Simulation summary

## Mg6PtGa (I4/mmm, tetragonal)
r2SCAN results
mean Bader effective charge QB of Mg: 0.89 e
mean Bader effective charge QB of Pt: -3.60 e
mean Bader effective charge QB of Ga: -1.75 e

## Ba20Ta8O39 (C2)
r2SCAN results
inverse volume compressibility: 94.7 GPa

## CrSnTaO6 (P-31c)
r2SCAN+U results
Cr 3d orbital occupancy per atom: 4.0
barycentre of the filled part of the Cr 3d band referenced to the valence band edge Ev: -2.13 eV
Sn 5s orbital occupancy per atom: 0.6
barycentre of the filled part of the Sn 5s band referenced to the valence band edge Ev: -7.05 eV
Sn 5p orbital occupancy per atom: 0.9
barycentre of the filled part of the Sn 5p band referenced to the valence band edge Ev: -4.61 eV

## C17H13NO3 (P-1, triclinic)
HSE06 results
computed smallest valence-to-conduction band separation at the same k-point: 2.51 eV
computed band gap in the presence of spin-orbit coupling: 2.48 eV

## Nb8Mo (I4/mmm, tetragonal)
r2SCAN results
Nb–Mo nearest-neighbor distance: 2.80 Å
closest Nb–Nb contact distance: 2.84 Å

## Y2RuPdGa4 (Amm2)
r2SCAN results
absorption cross section per particle volume (C_abs/V) for a small sphere immersed in water, 400 to 700 nm: 18 μm²/μm³
absorption cross section per particle volume (C_abs/V) for a small sphere immersed in water, 700 to 1350 nm: 6.3 μm²/μm³

## TaNbGe (Fmmm, orthorhombic)
r2SCAN results
unscreened free-electron (Drude) plasma energy: 3.46 eV
minimum unscreened ħω_p over polarizations: 3.03 eV
energy of the lowest plasmon mode: 20.13 eV
solar absorptance αs (opaque): 44 %
daylight transmittance of a 10 nm film: 19 %
spectral width of the hyperbolic regime: 0.00 eV

## PaBr11 (P-1, triclinic)
r2SCAN+rVV10 results
effective mass of electrons: 9.00 m0

## TlScSb2O8 (Cmmm, orthorhombic)
r2SCAN results
energy above the convex hull: 36 meV/atom
cohesive energy Ec: 4.69 eV atom⁻¹
ρ_calc: 6.86 g/cm3
formation energy with SOC: -1.849 eV atom⁻¹

## Ba2PdSi3 (Fmmm, orthorhombic)
r2SCAN results
wavelength of the dip in R(λ): 520 nm
reflectivity at the dip: 29 %

## BaSrAl (I4mm)
r2SCAN results
imaginary part of the interband dielectric function at 0.5 eV: 41
imaginary part of the interband dielectric function at 0.75 eV: 43
imaginary part of the interband dielectric function at 1 eV: 25
imaginary part of the interband dielectric function at 1.25 eV: 19
imaginary part of the interband dielectric function at 1.5 eV: 15
imaginary part of the interband dielectric function at 2 eV: 8.9

## alpha-cobalt (P63/mmc, hexagonal)
r2SCAN results
imaginary part of the interband dielectric function at 0.5 eV: 21
imaginary part of the interband dielectric function at 0.75 eV: 17
imaginary part of the interband dielectric function at 1 eV: 20
imaginary part of the interband dielectric function at 1.25 eV: 35
imaginary part of the interband dielectric function at 1.5 eV: 38
imaginary part of the interband dielectric function at 2 eV: 32

## MnCuZn2 (P4/mmm, tetragonal)
r2SCAN results
Cu–Zn nearest-neighbor distance: 2.53 Å
Mn–Zn nearest-neighbor distance: 2.70 Å

## Y4MnSn8 (Pmm2, orthorhombic)
r2SCAN results
Y 4d orbital occupancy per atom: 2.2
band center ε_4d − EF of occupied Y states: -2.18 eV
Mn 3d orbital occupancy per atom: 5.7
band center ε_3d − EF of occupied Mn states: -3.15 eV
Sn 5s orbital occupancy per atom: 1.4
band center ε_5s − EF of occupied Sn states: -7.41 eV

## Zr5NiSn3 (P63/mcm, hexagonal)
r2SCAN results
plasma frequency: 2.89 eV
root-mean-square Fermi velocity: 2.77 ×10⁵ m/s
product of resistivity and mean free path: 17.8 ×10⁻¹⁶ Ω m²
minimum plasma frequency: 1.97 eV
maximum Drude plasma frequency: 4.15 eV
resistivity × MFP along the best axis: 9.50 ×10⁻¹⁶ Ω m²

## ScMgZnAl (Pmmm, orthorhombic)
r2SCAN results
real part of the relative permittivity at 633 nm: -1.1
dielectric loss factor ε″ at 633 nm wavelength: 20